Simulation summary

Q: What does DFT (PBEsol) give for Cs2AgCuBrCl5 in Fmm2, orthorhombic?
A: The energy of mixing from Cs2AgCuBr6 and Cs2AgCuCl6 in the I4/mmm structure is -2.692 meV/atom.